Computed values

Within DFT-HSE06, intermetallic NbMoPd (space group P4/nmm, no. 129) (under biaxial strain of -1% in the (001) plane) (remark: without LO-TO splitting) is found to have a top optical phonon of 285 cm-1.
Within PET-OMAD-S (machine-learned potential), LaIn2Al (space group P4/mmm) (remark: without LO-TO splitting) is found to have a top optical phonon of 184 cm-1.
Within DFT-PBEsol, ordered ZnS0.4Te0.6 (space group I-4m2, no. 119) (remark: without LO-TO splitting) is found to have a top optical phonon of 282 cm-1.
intermetallic Ag3Ga2 (space group P-3m1, no. 164) was studied in DFT (LDA) (remark: without LO-TO splitting), where its top optical phonon equals 190 cm-1.
MgOBr (space group C2/m, no. 12) was studied in r²SCAN+D3(BJ) (remark: without LO-TO splitting), where its top optical phonon equals 924 cm-1.
Within DFT-r2SCAN, ordered RhSn1.5Ge0.5 (space group Fmm2, no. 42) (at the lattice parameters of Rh2InSn3) (remark: without LO-TO splitting) is found to have a top optical phonon of 223 cm-1.
Within DFT-r2SCAN, LaScPt2Zn (space group I-4m2) (-1.5% biaxial strain in the (001) plane) (remark: without LO-TO splitting) is found to have a top optical phonon of 244 cm-1.
TiGe2O6 (space group P-31m, no. 162) (at the lattice parameters of TiSn2O6) was studied in DFT-r2SCAN (remark: without LO-TO splitting), where its top optical phonon equals 591 cm-1.